α-cristobalite GeO₂, (001) facet, 5.5 Å film | PBE+D3(BJ) | electron affinity χ 5.87 eV
In₄GaP₅ (indium gallium phosphide) (Imm2), (100) facet, 6.1 Å film | PBEsol | electron affinity χ 4.72 eV
HfZrO₃Te (Pmm2), sheet, 2 layers | r2SCAN (remark: doubtful) | electron affinity χ 4.27 eV
CuPt-ordered GaAlAs2 (R3m), (11-20) surface, 4.1 Å film | WC | electron affinity χ 3.58 eV
In₃Al₂As₂Sb₃ (Imm2), (100) facet, 4.4 Å film | PBE | electron affinity χ 3.87 eV
ScTaO₄ (scandium tantalum oxide) (P-1), (010) facet, 5.1 Å film | r2SCAN | electron affinity χ 0.92 eV
InGaAlAs3 (Imm2), (100) surface, 4.1 Å film | HSE06@PBE | electron affinity χ 3.40 eV
Ge2SSe (P21/m), sheet, 2 layers | WC | electron affinity χ 3.85 eV
CdHgZnTe₃ (cadmium mercury zinc telluride) (Imm2), (100) facet, 4.5 Å film | PBEsol | electron affinity χ 3.58 eV
Zn₂SeS (P3m1), (11-20) facet, 9.7 Å film | PBEsol | electron affinity χ 3.66 eV
MgAs₂O₆ (P4₂/mnm), (100) facet, 6.7 Å film | r2SCAN | electron affinity χ 6.09 eV
PbFCl (P63/mmc), (11-20) surface, 8.5 Å film | r2SCAN | electron affinity χ 2.61 eV
W₂SSe₃ (Pmn2₁), sheet, 3 layers | LDA (remark: doubtful) | electron affinity χ 4.58 eV
Si2N2O (Cmc21), (010) surface, 5.5 Å film | HSE06@PBE | electron affinity χ 3.28 eV
GeSe2 (I-42d), (110) surface, 8.5 Å film | LDA | electron affinity χ 4.88 eV
CdZnSe2 (P3m1), (11-20) surface, 4.1 Å film | vdW-DF2 | electron affinity χ 4.14 eV
Li3As (Fm-3m), (110) surface, 19.5 Å film | HSE03 | electron affinity χ 2.61 eV
2H-WTe₂, sheet, 3 layers | rev-vdW-DF2 | electron affinity χ 3.92 eV
Hf₂ZrS₆ (hafnium zirconium sulfide) (C2/m), sheet, 2 layers | PBE+D3(BJ) | electron affinity χ 5.27 eV
Na₂ZnGeO₄ (C2/m), (010) facet, 7.6 Å film | HSE06@PBE | electron affinity χ 2.75 eV
Tl₂SnCl₆ (thallium tin chloride) (Fm-3m), (111) facet, 17.8 Å film | PBE | electron affinity χ 4.79 eV
MgO (Fm-3m), (001) surface, 8.4 Å film | PW91 | electron affinity χ 1.73 eV; vs experiment: MgO (Fm-3m): electron affinity = 1 eV
MgCdSe₂ (magnesium cadmium selenide) (I-42d), (110) facet, 8.5 Å film | PBEsol | electron affinity χ 4.03 eV
CdSbS₂Br (C2/m), (010) facet, 3.9 Å film | WC | electron affinity χ 3.77 eV
ScInO3 (R-3), (0001) surface, 4.8 Å film | PBEsol | electron affinity χ 3.26 eV
HfZrO₄ (hafnium zirconium oxide) (Cmmm), (010) facet, 6.9 Å film | PBE | electron affinity χ 3.76 eV
PbCdTe₂ (lead cadmium telluride) (R-3m), (11-20) facet, 4.5 Å film | r2SCAN+rVV10 | electron affinity χ 3.85 eV
1T-HfS₂ (P-3m1), sheet, 1 layer | PBEsol | electron affinity χ 5.21 eV
MgSnN₂ (magnesium tin nitride) (R3m), (11-20) facet, 6.8 Å film | HSE06 | electron affinity χ 4.45 eV
SiGe (R-3m), (0001) facet, 19.4 Å film, hydrogen-capped | LDA | electron affinity χ 3.97 eV
CaCdGeP₂ (P6₃mc), (11-20) facet, 4.0 Å film | PBE | electron affinity χ 3.79 eV
Sn (P6₃/mmc), (0001) facet, 7.7 Å film, hydrogen-capped | PBE | electron affinity χ 4.59 eV